Simulation summary

| Formula | System | Theory | B-Cl distance [Å] | B-O distance [Å] | Cl-B-O angle [degrees] |
|---|---|---|---|---|---|
| gaseous BCl(OtBu) | name: (tert-butoxo)chloroboron | ωB97X-D3(BJ) | 1.756 | 1.325 | 122 |